Calculated properties

| Crystal | Space group | Method | Result |
|---|---|---|---|
| MgSb3Zr5 | P6_3/mcm | r²SCAN | intraband plasma frequency 2.65 eV; Fermi velocity v_F (rms) 3.42 ×10⁵ m/s; ρλ 25.7 ×10⁻¹⁶ Ω m²; ω_p,min 2.42 eV; largest principal value of ω_p 3.05 eV; product of bulk resistivity and mean free path (ρ_0λ) along the optimal axis 20.5 ×10⁻¹⁶ Ω m² |
| Al20Ti2Yb | Fd-3m | r²SCAN | intraband plasma frequency 2.77 eV; Fermi velocity v_F (rms) 3.65 ×10⁵ m/s; ρλ 26.8 ×10⁻¹⁶ Ω m² |
| YScRhPt | P4mm | r²SCAN | intraband plasma frequency 5.61 eV; Fermi velocity v_F (rms) 6.66 ×10⁵ m/s; ρλ 11.2 ×10⁻¹⁶ Ω m²; ω_p,min 5.21 eV; largest principal value of ω_p 6.35 eV; product of bulk resistivity and mean free path (ρ_0λ) along the optimal axis 9.21 ×10⁻¹⁶ Ω m² |
| Ba3Zn4 | Cmcm | r²SCAN | intraband plasma frequency 2.40 eV; Fermi velocity v_F (rms) 3.15 ×10⁵ m/s; ρλ 28.4 ×10⁻¹⁶ Ω m²; ω_p,min 2.15 eV; largest principal value of ω_p 2.81 eV; product of bulk resistivity and mean free path (ρ_0λ) along the optimal axis 22.0 ×10⁻¹⁶ Ω m² |
| Cu2LaY3 | P4/mmm | r²SCAN | intraband plasma frequency 3.91 eV; Fermi velocity v_F (rms) 3.95 ×10⁵ m/s; ρλ 13.4 ×10⁻¹⁶ Ω m²; ω_p,min 2.66 eV; largest principal value of ω_p 4.41 eV; product of bulk resistivity and mean free path (ρ_0λ) along the optimal axis 10.6 ×10⁻¹⁶ Ω m² |
| rutile PtO2 | P42/mnm | r²SCAN | intraband plasma frequency 1.84 eV; Fermi velocity v_F (rms) 2.21 ×10⁵ m/s; ρλ 36.6 ×10⁻¹⁶ Ω m²; ω_p,min 1.79 eV; largest principal value of ω_p 1.87 eV; product of bulk resistivity and mean free path (ρ_0λ) along the optimal axis 36.0 ×10⁻¹⁶ Ω m² |
| AgBa4Rh | C2/c | r²SCAN | intraband plasma frequency 1.34 eV; Fermi velocity v_F (rms) 3.14 ×10⁵ m/s; ρλ 90.2 ×10⁻¹⁶ Ω m²; ω_p,min 1.22 eV; largest principal value of ω_p 1.52 eV; product of bulk resistivity and mean free path (ρ_0λ) along the optimal axis 73.7 ×10⁻¹⁶ Ω m² |
| Au2CuTe4 | C2/m | r²SCAN | intraband plasma frequency 6.09 eV; Fermi velocity v_F (rms) 8.69 ×10⁵ m/s; ρλ 12.2 ×10⁻¹⁶ Ω m²; ω_p,min 5.65 eV; largest principal value of ω_p 6.56 eV; product of bulk resistivity and mean free path (ρ_0λ) along the optimal axis 10.6 ×10⁻¹⁶ Ω m² |
| Sc3Au | Pnma | r²SCAN | intraband plasma frequency 1.05 eV; Fermi velocity v_F (rms) 2.02 ×10⁵ m/s; ρλ 97.2 ×10⁻¹⁶ Ω m²; ω_p,min 0.92 eV; largest principal value of ω_p 1.24 eV; product of bulk resistivity and mean free path (ρ_0λ) along the optimal axis 70.8 ×10⁻¹⁶ Ω m² |
| AuNiZr4 | P4/mcc | r²SCAN | intraband plasma frequency 2.46 eV; Fermi velocity v_F (rms) 2.34 ×10⁵ m/s; ρλ 20.5 ×10⁻¹⁶ Ω m²; ω_p,min 2.24 eV; largest principal value of ω_p 2.86 eV; product of bulk resistivity and mean free path (ρ_0λ) along the optimal axis 14.9 ×10⁻¹⁶ Ω m² |
| ScZn12 | I4/mmm | r²SCAN | intraband plasma frequency 5.76 eV; Fermi velocity v_F (rms) 10.1 ×10⁵ m/s; ρλ 15.7 ×10⁻¹⁶ Ω m²; ω_p,min 5.07 eV; largest principal value of ω_p 6.95 eV; product of bulk resistivity and mean free path (ρ_0λ) along the optimal axis 11.0 ×10⁻¹⁶ Ω m² |
| Mg3Ir5B2 | P4/mbm | r²SCAN | intraband plasma frequency 5.29 eV; Fermi velocity v_F (rms) 7.07 ×10⁵ m/s; ρλ 13.3 ×10⁻¹⁶ Ω m²; ω_p,min 3.61 eV; largest principal value of ω_p 7.62 eV; product of bulk resistivity and mean free path (ρ_0λ) along the optimal axis 6.87 ×10⁻¹⁶ Ω m² |